Calculated properties

crystal; symmetry; system; theory; remark; result
NbSe5; -; free-standing 2D crystal; WC; doubtful; work function φ 4.3 eV
ScInAlN3; P3m1; zinc-on-indium substitution (Zn_In) (site 1 of 2), sublattice concentration 1/6; LDA; doubtful: it includes the strain energy of another functional's geometry; substitution energy E_sub 1.0 eV
BaAg2Te2; Pnma; (010) surface, 9.2 Å film; HSE; -; ionisation energy 4.7 eV
TaW2S4Se2; Cm; -; HISS; -; DOS near E_F (about ±0.2 eV) 0.250 states/eV per atom